Formula & System & Functional & Remark & Result \\
\hline
Si(100)-(2×1):F with one F per dimer atom & etch step (*O)(*Si)(*SiF)SiF + HF(g) → (*O)(*Si)SiF2 + *SiHF (HF breaking the Si-Si dimer bond; O inserted in one of its back bonds), lateral cell size: 1.18 nm² & r2SCAN+rVV10 & this method missed its lab check on barriers & barrier height ΔE‡ above the adsorbed pre-reaction complex 1.56 eV; TS energy relative to isolated reactants 1.16 eV; reverse barrier height 3.20 eV \\
amorphous SiO2 with 4.1×10¹⁴ OH/cm² & reaction Ru(acac)2(CO)2 → Ru(acac)2(CO)* + CO (Ru(acac)2(CO)2 = bis(acetylacetonato)dicarbonylruthenium) at a full inhibitor layer of acetic acid (bound by AcOH + OH* → C2H3O2* + H2O; 3.4 per nm²), 1.45 nm² periodic slab model & optB88-vdW//r2SCAN+rVV10 & not checked against measurements; an unconfirmed saddle; crowded by its periodic images; one patch of a glass that a learned potential made; the slab has a lower form & barrier height measured from the adsorbed state 2.16 eV \\
H-covered Ge(001)-2×1, with its top layer of Si & reaction H* + H* → H2(g) (recombinative desorption; both atoms leave one Si atom) with both atoms from the first of two neighbouring top atoms that aren't dimerised (SiH-H and SiH-H), 2.56 nm² simulation cell & ωB97M-V//r2SCAN+rVV10 with a CCSD(T) cluster correction & r2SCAN+rVV10 missed its lab check on barriers; the saddle covers only part of the step & activation energy 2.17 eV; Ea,rev (from adsorbed products) 0.31 eV \\
β-Si3N4(0001) with 6.0 NH2 and 6.0 NH per nm² & reaction N-H* + AlCl3 → N-AlCl2* + HCl (first ligand exchange), 1.50 nm² cell & RPBE//r2SCAN+rVV10 & r2SCAN+rVV10 missed its lab check on barriers; the saddle may be that of another motion & ΔE‡ (from the adsorbed state) 1.50 eV; ETS relative to separated reactants 0.15 eV; barrier for the back reaction out of an intermediate 0.27 eV; overall reaction barrier, maximum energy rise from any state to a subsequent state, including product desorption 1.52 eV \\